First-principles data

1. Zn5Te2SSe2 (P1), P1 atomic arrangement with 50% mixed pairs: Stillinger-Weber (force field) energy relative to the P1 ordering with 67% unlike pairs 1.602 meV per atom
2. Ag2InGaSeTe3 (Cm), Cm order with 50% unlike pairs: r2SCAN-L (remark: doubtful: it includes the strain energy of another functional's geometry) energy relative to the P1 ordering with 67% unlike pairs 28.09 meV per atom